DFT results

PW6B95-D3(BJ)//ωB97X-D3(BJ) (ωB97X-V for some structures) run on product complex of the gas-phase ligand exchange Ni(tmeda)Cl2 + Al(CH3)3 → Ni(tmeda)(CH3)Cl + Al(CH3)2Cl, triplet; tmeda: tetramethylethylenediamine (remark: not checked against measurements) finished: enthalpy at 298 K relative to the separated reactants = -104.3 kJ/mol